Compound, Space group, Case, Theory, Remark, Result
dissociation of adsorbed BH₃ to adsorbed BH₂ and H on Mo(110) with 2.3 preadsorbed acetylacetonate ligands per nm², -, "1.75 nm² cell, acac: acetylacetonate", r2SCAN+rVV10//rev-vdW-DF2, "the same calculation in rev-vdW-DF2 missed its lab check on clean surfaces' barriers; the layer has a lower arrangement that the search missed; the barrier may be too high, as the path starts above the reactants' lowest state; any barrier to entering the layer is left out", energy of the transition state relative to the gas-phase reactant -2.86 eV
α-alumina, No. 167, "zirconium-on-aluminum substitution, total magnetization (μB): 0 for q = +1, 1 for q = 0", HISS, such values missed their lab check, vertical emission energy if radiative (electron capture at charge +1) 1.49 eV; vertical photoionization energy (electron release from charge 0) 3.95 eV; vertical emission energy if radiative (hole capture at charge 0) 5.49 eV; vertical photoionization energy (hole release from charge +1) 7.95 eV
amorphous In-Ga-Zn-O (In:Ga:Zn = 10:1:1), -, "O atom (bonded to 4 In at 2.08 to 2.39 Å), quenched, defect-free, sample ID 5", HSE06 on r2SCAN geometries, "such values missed their lab check; a learned potential made the glass; the sign means little, as η is near 1", quadrupole coupling C_Q of ¹⁷O -2.41 MHz
tetragonal strontium titanate, -, "zinc-on-titanium substitution, total magnetization (μB): 1 for q = -1, 0 for q = -2", DD-r2SCAN, "one charge is never the lowest (negative U); depends on the cell's size; may include a distortion of the host itself; such barriers missed their lab check, and real ones can be far lower", classical capture barrier from the configuration-coordinate curves (electron capture at charge -1) 0.57 eV
monoclinic hafnium oxide, No. 14, "complex formed by the oxygen vacancy and a barium-on-hafnium substitution, O site, CN = 3 (Hf), d_avg = 2.08 Å, M = 1 μB (q = +1), 0 μB (q = 0)", DD-r2SCAN, one charge is never the lowest (negative U), transition level above valence band (+1/0) 1.16 eV; transition level below conduction band (+1/0) 5.42 eV
2H-aluminum nitride, -, "selenium-on-nitrogen substitution, charge 0, spin 1/2, about Cs symmetry, nucleus: Al with 4 N at 1.90 to 1.92 Å and 1 Al at 2.64 Å, 2.64 Å from the atom with the most spin, mean of 2 alike", PBEsol on HSE06 geometries, -, quadrupole coupling eQVzz/h of ²⁷Al 2.05 MHz; net spin on the atom (in its Voronoi cell) 0.091 electrons
"La,Nb-codoped polar orthorhombic HfO₂ (Pca2₁) with 6.25% La and 6.25% Nb on the cation sites", -, "film orientation (001), +2% biaxial strain, Hf₂₈La₂Nb₂O₆₄ simulation cell, one quasi-random structure", r2SCAN+rVV10, -, mean Bader charge of Nb 2.87 e
a single Cu adatom on Fe(100), -, -, transition-state theory on r2SCAN+rVV10 with RPBE's prefactor, "this method missed its lab check on barriers; the prefactor is assumed, and may be tenfold off", rate per path of exchange with a surface atom (25 °C) 0.023 s⁻¹; rate per path of exchange with a surface atom (100 °C) 15 s⁻¹; rate per path of exchange with a surface atom (250 °C) 26000 s⁻¹; rate per path of exchange with a surface atom (400 °C) 1.6e+06 s⁻¹
"H transfer from adsorbed SiH₂Cl₂ to the surface, leaving adsorbed SiHCl₂, on Si-terminated C54-TiSi₂(111) already bearing 4.4 CH₃CH(CH₃)O per square nanometer", -, surface cell area 1.36 nm², r2SCAN+rVV10//rev-vdW-DF2, "the same calculation in rev-vdW-DF2 missed its lab check on clean surfaces' barriers; the surface itself rearranges; the layer rearranges into a higher form than its reference, and a lower one may exist; an adsorbed state may be short-lived; the layer has a lower arrangement that the search missed; counts from the reactant's rearranged layer; the top may be too high, as its layer is in a higher form than the reactant's; the search may have missed a lower arrangement of the layer; getting through the layer probably has a higher barrier", reverse activation barrier from the separately adsorbed products 0.70 eV
"tetragonal (P42/nmc) ZrO2 with Al on 12.5% of the cation sites and compensating vacancies on 3.12% of the O sites, with the dopants filling adjacent cation planes in turn, normal to the polar phase's c axis", -, "stress-free, Zr28Al4O62 cell", HSE06 hybrid DFT, "not checked against measurements; the tetragonal cell is distorted, and is tetragonal only on average; the cell is held, and may deform if free", mean optical permittivity 4.41
the reaction HI* → H* + I* on Si-terminated IrSi(011) (axes b < a < c) precovered with 8.9 I per nm², -, 1.57 nm² cell, r2SCAN+rVV10//rev-vdW-DF2, "not checked against measurements; the layer rearranges into a higher form than its reference, and a lower one may exist", reaction energy (each species adsorbed separately) -0.15 eV
dissociation of SiClF₃* into SiF₃* and Cl* on the Si-terminated HfSi(210) surface (lattice parameters b < c < a), -, -, rev-vdW-DF2, this method missed its lab check, activation barrier from the adsorbed reactant 0.17 eV; energy of the transition state relative to the gas-phase reactant -0.28 eV